| formula | symmetry | case | theory | result |
|---|---|---|---|---|
| MoSe2 | - | sheet, two layers, turned 180°, Se over Mo | r2SCAN+rVV10 | EA 4.1 eV |
| Mg3AsP | P3m1 | superlattice with a 1 + 1 repeat | GLLB-SC | harmonic average of the effective mass of holes over crystal directions 0.320 m₀ |
| LiBiTiSnO6 | R3 | superlattice with a 1 + 1 repeat | MACE-MPA-0 (machine-learned potential) | elastic stiffness coefficient c44 47.32 GPa; maximum zone-centre vibrational frequency of the computational cell 680.5 1/cm; Poisson's ratio ν_H in the Hill approximation 0.296; v_L (polycrystal) 5.278 km/s; transverse sound velocity v_t of the polycrystalline aggregate 2.839 km/s; elastic Debye temperature θ_D 408.0 K |
| NiAuMg2 | P4/mmm | - | MACE-MPA-0 (machine-learned potential) | modulus of rigidity (Hill average) 31.31 GPa; Hill-averaged Young's modulus 83.25 GPa; elastic stiffness coefficient c11 135.7 GPa; elastic stiffness coefficient c12 27.66 GPa; elastic stiffness coefficient c13 76.82 GPa; elastic stiffness coefficient c33 100.9 GPa |